According to ωB97M-V//PBE0-D3(BJ) in PySCF, the gas-phase reaction CHCCCH → CHCCC + H has a reaction enthalpy at 298 K of 540.6 kJ/mol.
At the scalar-relativistic Hartree-Fock level, a single gas-phase pair of neutral Nb and Re atoms (lowest electronic state found, relative to the separate atoms) (remark: not checked against measurements; lacks spin-orbit coupling, which matters here) shows an interaction energy (1.1 Å apart) of 135.6 eV, an interaction energy (1.2 Å apart) of 82.13 eV, an interaction energy (1.3 Å apart) of 49.48 eV, an interaction energy (1.4 Å apart) of 29.59 eV, an interaction energy (1.5 Å apart) of 17.74 eV and an interaction energy (1.6 Å apart) of 10.90 eV.
At the DFT (r2SCAN) level, an O atom (bonded to 2 In and 2 Zn; 3.08 Å from the defect) at an O vacancy holding one H (charge +1; as H on metal; the missing O was bonded to 1 In, 1 Ga and 2 Zn; nearest metals Zn at 2.0 Å, Zn at 2.0 Å, In at 2.5 Å, Ga at 2.9 Å and Ga at 3.2 Å) in a-In–Ga–Zn–O with cation ratio In:Ga:Zn = 3:1:2 (remark: such values missed their lab check; a learned potential made the glass; the sign means little, as η is near 1) shows a quadrupole coupling C_Q of ¹⁷O of -1.45 MHz and a field-gradient asymmetry η of 0.95.
At the hybrid DFT (HSE06) level, Al on Hf's site next to a vacancy of O in HfZrO4 (Pc) (polar orthorhombic phase, Hf and Zr in alternate (001) planes, charge +2, spin 1/2, on the O site with 2 Hf and 2 Zr at a mean 2.19 Å, about C1 symmetry, nucleus: Zr with 7 O at 2.01 to 2.36 Å, 2.36 Å from the atom with the most spin) shows a quadrupole coupling eQVzz/h of ⁹¹Zr of -47.0 MHz, a field-gradient asymmetry η of 0.49, a net spin on the atom (in its Voronoi cell) of -0.006 electrons, a net s spin on the atom (in its PAW sphere) of -0.001 electrons and a net d spin on the atom (in its PAW sphere) of -0.004 electrons.
At the LAK on r2SCAN geometries level, an O atom (bonded to 1 In, 1 Ga and 2 Zn; 3.13 Å from the defect) at interstitial H (charge -1; as a hydroxyl; nearest metals Zn at 2.4 Å, Zn at 2.4 Å, Zn at 2.5 Å, Ga at 2.8 Å and In at 3.0 Å) in a-In–Ga–Zn–O with cation ratio In:Ga:Zn = 1:1:2 (remark: such values missed their lab check; a learned potential made the glass; it may ionize in a larger cell; metals trap two of the electrons, and in HSE06 such forms are almost never as stable as charge +1) shows a quadrupole coupling C_Q of ¹⁷O of 3.19 MHz.
According to rev-vdW-DF2, *SiHOC(CF₃)(CHC(CF₃)(O)) dissociation to *hfac + *SiH on Rh(211) (hfac: hexafluoroacetylacetonate) (remark: a lower path, on which other bonds change too, may exist; the saddle is mainly another motion than the bond's breaking) has a O-Si distance in the transition state (breaking bond) of 1.77 Å, a magnitude of the transition state's imaginary frequency (rigid slab) of 35 cm-1, a net Bader charge on the adsorbate in the transition state of -0.46 e and a zero-point correction to the forward barrier of -0.09 eV.
At the LAK on r2SCAN geometries level, an O atom (bonded to 3 In; 3.34 Å from the defect) at interstitial H (charge -1; as a hydroxyl; nearest metals In at 2.6 Å, Zn at 2.6 Å, In at 2.7 Å, In at 2.8 Å and Zn at 2.9 Å) in a-In–Ga–Zn–O with cation ratio In:Ga:Zn = 10:1:1 (remark: such values missed their lab check; a learned potential made the glass; it may ionize in a larger cell; metals trap two of the electrons, and in HSE06 such forms are almost never as stable as charge +1) shows a quadrupole coupling C_Q of ¹⁷O of 3.91 MHz.
According to r2SCAN+rVV10, tetrakis(dimethylamido)titanium adsorbed on a full inhibitor layer of acetic acid (bound by AcOH → C2H3O2* + ½ H2; 7.6 per nm²), less one molecule per cell, on clean Ru(0001) (1.57 nm² cell) (remark: not checked against measurements) has a molecular adsorption energy (negative if bound) of -0.58 eV.
At the r2SCAN ΔSCF on r2SCAN+rVV10 geometries level, an O atom (in Cl2MoO2; bonded to Mo, and to Si of the surface) of reacted MoO2Cl2 (inserted into a surface Si-Si bond) on Si(100)-(2×1), with one OH and one H on each dimer, and every OH on the same side of the row (coverage 0.85 per nm²) (remark: not checked against measurements; other products may be lower) shows an initial-state part of the O 1s shift (relative to O bonded to Mo in gaseous MoO2Cl2) of -0.56 eV.
At the LAK on r2SCAN geometries level, an O atom (neighbours Ga at 1.86 Å (which has 4 O), Zn at 1.96 Å (4 O), In at 2.15 Å (5 O), Zn at 2.29 Å (4 O); 2.83 Å from the defect) at an O vacancy (charge +2; the missing O was bonded to 1 In, 1 Ga and 2 Zn; nearest metals In at 2.2 Å, Zn at 2.6 Å, Zn at 2.8 Å, Ga at 2.9 Å and Zn at 3.0 Å) in a-In–Ga–Zn–O with cation ratio In:Ga:Zn = 5:1:6 (remark: such values missed their lab check; a learned potential made the glass; the structure isn't a minimum in HSE06) shows a quadrupole coupling C_Q of ¹⁷O of 4.29 MHz and a field-gradient asymmetry η of 0.79.
At the RPBE on rescaled r2SCAN geometries level, cleavage through a sheet of Ni on Cu sites in the (111) plane of Cu (Fm-3m) (4.52 Ni per nm² or 1 per 4 primitive cells of the plane, neutral cell, cut between atomic planes 2.06 Å apart) (remark: not checked against measurements) shows a change in the rigid work of separation per Ni atom (from the pure crystal's) of 0.26 eV, a peak traction (in rigid separation, estimated at r2SCAN's peak opening) of 18.9 GPa and a relative change in the peak traction (from the pure crystal's, estimated at r2SCAN's peak opening) of 9.0 %.
According to PBEsol ΔSCF on r2SCAN+rVV10 geometries, a C atom (in a molecule with no bond to the surface; bonded to H, 2 C and Ru; one of 8 alike) of intact adsorbed Ru(EtCp)2 on a-InGaZnO₄ with OH coverage of 6.9 nm⁻² (coverage 0.86 per nm²) (remark: not checked against measurements; one small patch, and a learned potential made the glass; the surface is metastable, as it has a lower form) has a core-level C 1s binding-energy shift (relative to C bonded to H, 2 C and Ru in gaseous Ru(EtCp)2, 1.43, 1.43 and 2.18 Å from its heavy neighbours) of -0.60 eV.
At the rev-vdW-DF2 level, AlH2(EtCp) adsorbed on Al/Co-terminated CoAl(110) (remark: some starts fell apart, so it may be short-lived) shows a zero-point energy change on adsorption of -0.04 eV, a net Bader charge on the adsorbate of -0.61 e, a work function change on adsorption (one adsorbate per 0.91 nm²) of -0.84 eV and a highest harmonic wavenumber of the adsorbate of 3037 cm-1.
At the optB88-vdW//rev-vdW-DF2 level, MoO₂(NH₃)Cl₂(ad) → MoO₂(NH₃)Cl(ad) + Cl(ad) on β-Mo₂N(001) (Mo/N-terminated) (remark: this method puts whole depositions too far uphill) shows a reaction energy (each species adsorbed separately) of 0.22 eV.
At the PBE0-D3(BJ)//ωB97X-D3(BJ) level, the gas-phase dissociative electron attachment e⁻ + Ni(EtCp)H → NiH⁻ + EtCp (remark: not checked against measurements; a ground state's spin is unsure) shows a thermochemical threshold energy at 0 K of 2.29 eV.
At the optB88-vdW//rev-vdW-DF2 level, SiClF* dissociation to SiCl* + F* over the hexagonal MoSi₂(101̄1) surface with Si termination (remark: the same calculation in rev-vdW-DF2 missed its lab check) shows an activation barrier from the adsorbed reactant of 0.42 eV.
At the r2SCAN+rVV10 level, bare Ag(111) following chlorine adsorption, 6.9 × 10¹⁴ cm⁻² Cl added (0.86 nm² cell) shows a mean Bader charge (added Cl bonded to 2 Ag) of -0.48 e and a mean Cl-Ag bond length (added Cl bonded to 2 Ag) of 2.501 Å.
According to CCSD(T)//ωB97X-D3(BJ), the polar dissociation of an isolated Se(SH)₂ molecule to Se(SH)⁺ and SH⁻ by electron impact (remark: not checked against measurements; a ground state's spin is unsure) has a thermochemical threshold energy at 0 K of 8.98 eV.
According to r2SCAN+rVV10, MoCl5 adsorbed on a full inhibitor layer of butylamine (bound by BuNH2 → C4H10N* + ½ H2; 5.6 per nm²) on clean TiN(100) (1.78 nm² cell) (remark: not checked against measurements; the adsorbed precursor is ionized, so this holds only at about one per cell) has a molecular adsorption energy (negative if bound) of -1.61 eV.
At the rev-vdW-DF2//r2SCAN+rVV10 level, the reaction AsH3(g) → AsH2* + H* (dissociative adsorption) at the two atoms of one dimer (bare Si and bare Si) on bare Si(001)-2×1 surface with one Sb atom buried just below the reaction site (2.36 nm² cell) (remark: not checked against measurements; its electronic state is in doubt) shows an adsorption energy before reaction (negative if bound) of -0.86 eV.
According to r2SCAN + one-dimensional multiphonon theory with HSE06 coupling, a nitrogen-site vacancy neighboring lithium incorporated on the gallium sublattice (VN–LiGa) in wurtzite gallium mononitride (No. 186) (net spin 0 μB at charge +1 and 1 μB at charge 0) (remark: one charge is never the lowest (negative U); such values missed their lab check badly, and real capture can be far faster) has a direct multiphonon capture cross-section at 300 K (electron capture at charge +1) of 4.7e-14 cm² and a direct multiphonon capture cross-section at 300 K (hole capture at charge 0) of 2.8e-15 cm².
According to DFT (r2SCAN), gadolinium-doped Ga₀.₇₅Sc₀.₂₅N, rocksalt phase, doping level 2.08% of cation sites (stress-free, one quasi-random Ga35Sc12GdN48 cell) (remark: the same calculation in r2SCAN+rVV10 missed its lab check) has an energy relative to the wurtzite phase of 519.8 meV per formula unit.
According to HSE06 on r2SCAN+rVV10 geometries, an isolated slab with 8 metal-atom layers built from bulk ferroelectric Pca21 ZrO₂ in the (001) orientation (polar axis c, with 2 × (O replaced by 2 F) on each face per 27 Å² cell, faces named by its polarization as cut) (remark: not checked against measurements; the film left that phase as it relaxed, and what it became depends on the search) has an excess energy per surface area (mean of both faces, relative to the crystal and free HF and H2O at 0 K) of -1.587 J/m², an energy relative to the bulk monoclinic (P21/c) phase and free HF and H2O at 0 K of -267.9 meV per cation and a vacuum level at the polarization's positive face minus that at its negative face of 0.01 eV.
According to ωB97M(2)//PBE0-D3(BJ), the gas-phase reaction WCl5(OH) → WCl4(OH) + Cl has a bond dissociation enthalpy at 298 K of 206.4 kJ/mol.